First-principles data

PBEsol predicts that Cs2NaCeCl6 (Fm-3m) has an Eg (PBEsol, f bands excluded, Hubbard-I valence) of 4.9 eV.
PBEsol predicts that YbCu2Ge2 (I4/mmm) has an Eg (PBEsol, f bands excluded, Hubbard-I valence) of 0.0 eV.